Calculations on an O atom (bonded to 4 In; 3.97 Å from the defect) at interstitial H (charge -1; as H on metal; nearest metals In at 1.9 Å, In at 2.0 Å, Ga at 2.8 Å, In at 3.0 Å and In at 3.1 Å) in amorphous In-Ga-Zn oxide (In:Ga:Zn = 4:1:1) with HSE06 on r2SCAN geometries (remark: such values missed their lab check; a learned potential made the glass; usually not the lowest form at this charge) yield a ¹⁷O NMR quadrupolar coupling parameter C_Q of -1.80 MHz.
Calculations on an O atom (bonded to 1 In, 1 Ga and 1 Zn; 3.06 Å from the defect) at an O vacancy (charge +2; the missing O was bonded to 2 In and 2 Zn; nearest metals Zn at 2.2 Å, Zn at 2.7 Å, In at 2.9 Å, Ga at 3.1 Å and Ga at 3.1 Å) in amorphous phase of In-Ga-Zn-O with 3:1:1 cation stoichiometry with r2SCAN meta-GGA (remark: such values missed their lab check; a learned potential made the glass) yield a ¹⁷O NMR quadrupolar coupling parameter C_Q of 4.74 MHz and an electric-field-gradient (EFG) asymmetry η of 0.52.
With LAK on r2SCAN geometries, we obtain for an O atom (bonded to 2 Ga and 1 Zn; 3.37 Å from the defect) at interstitial H (charge +1; as a hydroxyl; nearest metals Ga at 2.5 Å, Ga at 2.5 Å, In at 2.6 Å, Ga at 2.9 Å and Ga at 3.3 Å) in amorphous phase of In-Ga-Zn-O with 1:2:1 cation stoichiometry (remark: such values missed their lab check; a learned potential made the glass) a ¹⁷O NMR quadrupolar coupling parameter C_Q of -3.72 MHz.
Calculations on an O atom (neighbours Ga at 1.88 Å (which has 4 O), Zn at 2.02 Å (3 O), Zn at 2.06 Å (5 O), In at 2.34 Å (3 O); 2.62 Å from the defect) at an O vacancy (charge 0; the missing O was bonded to 1 In, 1 Ga and 1 Zn; nearest metals In at 1.6 Å, Ga at 1.6 Å, Zn at 2.7 Å, Zn at 3.1 Å and Ga at 3.4 Å) in amorphous form of InGaZnO4 with LAK on r2SCAN geometries (remark: such values missed their lab check; a learned potential made the glass) yield a ¹⁷O NMR quadrupolar coupling parameter C_Q of -2.00 MHz and an electric-field-gradient (EFG) asymmetry η of 0.55.
Calculations on an O atom (bonded to 3 In and 1 Zn at 2.00 to 2.26 Å) in amorphous phase of In-Ga-Zn-O with 5:1:6 cation stoichiometry (defect-free, melt-quenched sample 4) with r2SCAN meta-GGA (remark: such values missed their lab check; a learned potential made the glass) yield a ¹⁷O NMR quadrupolar coupling parameter C_Q of -1.63 MHz and an electric-field-gradient (EFG) asymmetry η of 0.28.
With HSE06 on r2SCAN geometries, we obtain for an O atom (bonded to 2 In and 2 Zn; 3.92 Å from the defect) at an O vacancy holding one H (charge -1; as H on metal; the missing O was bonded to 2 Ga and 1 Zn; nearest metals Zn at 1.7 Å, Ga at 1.8 Å, Ga at 2.6 Å, Zn at 2.9 Å and In at 3.2 Å) in amorphous phase of In-Ga-Zn-O with 2:1:2 cation stoichiometry (remark: such values missed their lab check; a learned potential made the glass; it may ionize in a larger cell; metals trap two of the electrons, and in HSE06 such forms are almost never as stable as charge +1; includes a lasting rearrangement of the glass) a ¹⁷O NMR quadrupolar coupling parameter C_Q of 2.47 MHz.
Calculations on an O atom (bonded to 3 Ga; 3.75 Å from the defect) at an O vacancy holding two H (charge 0; as two H on metals; the missing O was bonded to 3 Ga; nearest metals Ga at 1.7 Å, Ga at 1.9 Å, Ga at 2.1 Å, Ga at 2.9 Å and Ga at 3.2 Å) in amorphous form of Ga2O3 with HSE06 on r2SCAN geometries (remark: such values missed their lab check; a learned potential made the glass) yield a ¹⁷O NMR quadrupolar coupling parameter C_Q of 7.48 MHz.
Calculations on an O atom (bonded to 2 In and 1 Ga; 2.56 Å from the defect) at interstitial H (charge -1; as a hydroxyl; nearest metals Ga at 2.5 Å, In at 2.6 Å, In at 2.8 Å, In at 2.9 Å and In at 3.0 Å) in amorphous In-Ga mixed oxide with a molar In-to-Ga ratio of 1:1 with LAK on r2SCAN geometries (remark: such values missed their lab check; a learned potential made the glass; metals trap two of the electrons, and in HSE06 such forms are almost never as stable as charge +1; includes a lasting rearrangement of the glass) yield a ¹⁷O NMR quadrupolar coupling parameter C_Q of 5.74 MHz.
Calculations on an O atom (bonded to 1 Ga and 2 Zn; 3.69 Å from the defect) at interstitial H (charge +1; as a hydroxyl; nearest metals Zn at 2.4 Å, In at 2.5 Å, In at 2.8 Å, In at 3.0 Å and In at 3.1 Å) in amorphous In-Ga-Zn oxide (In:Ga:Zn = 5:1:3) with HSE06 on r2SCAN geometries (remark: such values missed their lab check; a learned potential made the glass) yield a ¹⁷O NMR quadrupolar coupling parameter C_Q of 5.04 MHz.
With r2SCAN meta-GGA, we obtain for an O atom (bonded to 1 In and 2 Ga; 2.81 Å from the defect) at an O vacancy holding two H (charge +2; as one H on metal and a hydroxyl; the missing O was bonded to 3 In and 1 Ga; nearest metals In at 2.1 Å, Ga at 2.1 Å, In at 2.4 Å, In at 2.6 Å and In at 3.3 Å) in amorphous In-Ga mixed oxide with a molar In-to-Ga ratio of 2:1 (remark: such values missed their lab check; a learned potential made the glass) a ¹⁷O NMR quadrupolar coupling parameter C_Q of 6.09 MHz and an electric-field-gradient (EFG) asymmetry η of 0.63.
Calculations on an O atom (bonded to 2 In and 1 Ga at 1.90 to 2.20 Å) in amorphous phase of In-Ga-Zn-O with 3:1:2 cation stoichiometry (defect-free, melt-quenched sample 6) with r2SCAN with semicore states (remark: such values missed their lab check; a learned potential made the glass) yield a ¹⁷O NMR quadrupolar coupling parameter C_Q of -4.21 MHz.
With r2SCAN with semicore states, we obtain for an O atom (bonded to 2 In, 1 Ga and 1 Zn at 1.96 to 2.25 Å) in amorphous phase of In-Ga-Zn-O with 2:2:1 cation stoichiometry (defect-free, melt-quenched sample 3) (remark: such values missed their lab check; a learned potential made the glass) a ¹⁷O NMR quadrupolar coupling parameter C_Q of 3.61 MHz.
Calculations on an O atom (bonded to 3 Ga at 1.90 to 2.00 Å) in amorphous Ga-Zn mixed oxide with a molar Ga-to-Zn ratio of 2:1 (defect-free, melt-quenched sample 1) with LAK on r2SCAN geometries (remark: such values missed their lab check; a learned potential made the glass) yield a ¹⁷O NMR quadrupolar coupling parameter C_Q of 6.41 MHz.
Calculations on an O atom (bonded to 1 Ga and 2 Zn; 3.19 Å from the defect) at an O vacancy (charge +2; the missing O was bonded to 1 Ga and 3 Zn; nearest metals Zn at 2.1 Å, Zn at 2.2 Å, Zn at 2.3 Å, Ga at 2.4 Å and Zn at 3.5 Å) in amorphous Ga-Zn mixed oxide with a molar Ga-to-Zn ratio of 1:5 with LAK on r2SCAN geometries (remark: such values missed their lab check; a learned potential made the glass; includes a lasting rearrangement of the glass) yield a ¹⁷O NMR quadrupolar coupling parameter C_Q of 4.45 MHz.
With HSE06 on r2SCAN geometries, we obtain for an O atom (bonded to 1 In, 1 Ga and 1 Zn; to 1 In, 1 Ga and 2 Zn without the defect; 3.60 Å from the defect) at an O vacancy (charge +2; the missing O was bonded to 1 Ga and 3 Zn; nearest metals Zn at 2.2 Å, Ga at 2.5 Å, Zn at 2.6 Å, Zn at 2.7 Å and Zn at 3.4 Å) in amorphous In-Ga-Zn oxide (In:Ga:Zn = 1:3:6) (remark: such values missed their lab check; a learned potential made the glass) a ¹⁷O NMR quadrupolar coupling parameter C_Q of 4.81 MHz.
With r2SCAN meta-GGA, we obtain for an O atom (bonded to 3 In; to 3 In and 1 Zn without the defect; 2.49 Å from the defect) at interstitial H (charge -1; as H on metal; nearest metals Zn at 1.6 Å, Zn at 1.8 Å, In at 2.9 Å, Zn at 3.0 Å and In at 3.3 Å) in amorphous phase of In-Ga-Zn-O with 1:1:4 cation stoichiometry (remark: such values missed their lab check; a learned potential made the glass; usually not the lowest form at this charge) a ¹⁷O NMR quadrupolar coupling parameter C_Q of 4.42 MHz and an electric-field-gradient (EFG) asymmetry η of 0.32.